DFT results

Formula  Space group  System  Method  Remark  Electron effective mass m* [m0]  observed
tetragonal CdMg₂O₄Zn  P4mm  -  WC  -  0.23  -
MgZnW2O8  P2  +1% uniaxial strain along [001]  DFT (PBEsol)  -  1.91  -
Nb2O5  Cmmm  -1% uniaxial strain along [001]  DFT (PBEsol)  doubtful  0.38  Nb2O5 (α): electron mass 4 m_e (oxygen-deficient, n-type, Seebeck effect)
monoclinic HgS₂Zn  Cm  +1.5% uniaxial deformation along [010]  r2SCAN meta-GGA  -  0.11  -
In2GaAlO6  Cm  -  DFT (PBE)  -  0.23  -
MoSe₄W  -  nanosheet, both in-plane lattice constants changed by +1%  DFT (PBE)  -  0.43  -
cubic antimony sesquioxide  Fd3̄m  -  DFT-LDA  -  0.77  -
Al8PAs6Sb  Pmm2  -  DFT (PBEsol)  -  0.23  -